First-principles data

PtMg₃Sr (space group No. 11) was studied in DFT-r2SCAN, where its formation energy from the elements equals -0.45 eV per atom.